CIn2S(11-20) surface (P3m1), film thickness 3.8 Å / HSE03 / ionization potential 5.41 eV
SSeZr (P-3m1), atomically thin sheet, 1L / hybrid DFT (HSE06) (remark: doubtful) / electron affinity χ 4.98 eV
lead monosulfide, thin (001)-oriented layer, thickness ≈ 15 Å / DFT (r2SCAN) / electron affinity χ 3.32 eV
FePd (R-3m) / DFT (PBE) / density of states N(E) averaged over approximately E_F ± 0.4 eV 0.960 states/eV per atom / spin polarisation near the Fermi level -66.55 % / largest atomic spin magnetic moment 2.972 μB; vs experimental value: FePd (CuAu (L1_0) type, ordered, P4/mmm): ordered moment 2.9 μB (for Fe, extrapolated to 0 K, neutron diffraction and magnetization)
strontium boride(110) surface (Pm-3m), film thickness 8.8 Å / DFT (PBEsol) / mean nearest-neighbour (NN) spacing 1.867 angstrom / separation of the film's two opposite outermost atomic planes 7.597 angstrom / shortest interatomic contact 1.626 angstrom
Cs2GeI6(111) surface (Fm-3m), film thickness 19.6 Å / DFT (PBEsol) / mean nearest-neighbour (NN) spacing 3.028 angstrom / separation of the film's two opposite outermost atomic planes 16.27 angstrom / shortest interatomic contact 2.755 angstrom
zinc-blende AlP (F-43m), neutral Li interstitial, 32-atom cell, P-rich / MACE-MPA-0 (machine-learned potential) / ΔE_f 0.32 eV
Al2CoNi(100) surface (P21), film thickness 13.7 Å / WC / γ_surf 2.15 J m-2
HfSSe (P3m1), atomically thin sheet, 2L / optB88-vdW (remark: doubtful) / ionization potential 6.04 eV
Cd3S4Se4Zn5 (P1), neutral vacant Cd site (Va_Cd) (site 3 of 3), 32 atoms/cell / PBEsol+D3 (remark: doubtful) / net spin magnetisation per cell 0.222 μB / largest atomic spin magnetic moment 0.051 μB
CoFe5Ga2Ti4 (Amm2) / DFT (r2SCAN) (remark: doubtful) / net spin moment 0.62 μB/atom
TiSnS4 (P2/m), sheet, 1 layer / PBE+D3(BJ) / cleavage energy 0.40 J m-2
Hf3N5Zr2 (C2/m), neutral vacant N site (Va_N) (next to 5 Hf and 1 Zr), 30 atoms/cell / DFT (PBE) / density of states N(E) averaged over approximately E_F ± 0.4 eV 0.339 states/eV per atom
Cl6LuY (C2), atomically thin sheet, 2L / PBE+D3(BJ) / electron affinity χ 3.32 eV
GeSi3W2(010) surface (Cmmm), film thickness 4.0 Å / DFT (PBEsol) / density of states N(E) averaged over approximately E_F ± 0.2 eV 1.081 states/eV per atom
CdMgTe2 (P-4m2), Bi-on-Te substitution (Bi_Te), on 1 of 16 sublattice sites / DFT (PBEsol) / calculated largest energy gap near the Fermi level 1.086 eV / calculated energy separation between the highest filled and lowest empty states 0.000 eV